According to SevenNet-0 (machine-learned potential), HfZr₂SiO₈ in #121 has a formation energy of -3.24 eV/atom. According to r²SCAN+D4, the cesium indium oxide CsInO₂ in #166 has a maximum zone-centre phonon frequency ω_max of the modelled cell of 466.4 1/cm. According to PET-OMAD-S (machine-learned potential), CdZn₃SeS₂Te in #8 has a K0 of 58 GPa. According to hybrid DFT (HSE06), MoCo₃ intermetallic in #194 (same cell size and shape as MoRh₃) has a net spin moment of 1.78 μ_B/atom. At the DFT (r2SCAN) level, the indium gallium aluminum antimonide InGaAl₂Sb₄ in #38 shows a volume of 30.7 Å^3/atom. According to PET-OMat-S (machine-learned potential), Sc2HfZnN in P4/mmm has a single-crystal elastic constant C44 of 80.69 GPa, a Hill-averaged Poisson ratio of 0.206, an isotropic aggregate VP of 5.873 km s⁻¹, a transverse sound velocity vt of the polycrystalline aggregate of 3.572 km s⁻¹ and an elastic-constant Debye temperature TD of 457.4 K. According to WC, ScAu4 in I4/m (+2.4% uniaxial strain along [110]) has a N(E) within ~0.2 eV of EF of 0.283 states/eV per atom. According to vdW-DF-cx, PdGeSi in #107 has a volume of 15.8 Å^3/atom. At the TM level, Fe2SnSi in Immm shows a N(E) within ~0.4 eV of EF of 0.685 states/eV per atom. At the DFT-PBEsol level, TiGeSi₂O₈ in #71 shows a calculated energy band gap of 1.62 eV. According to MACE-MPA-0 (machine-learned potential), TiNb₂Mn intermetallic in #71 has a lowest q = 0 optical phonon frequency ν_opt (minus sign if imaginary) of 148.6 1/cm. At the DFT-PBEsol level, the magnesium cadmium zinc selenide MgCd₂ZnSe₄ in #6 shows a harmonic mean of the directional hole effective masses of 0.293 m0, a Hill shear modulus of 16.87 GPa, an E_Hill of 45.73 GPa, a Hill-averaged Poisson ratio of 0.356 and an isotropic aggregate VP of 3.879 km s⁻¹.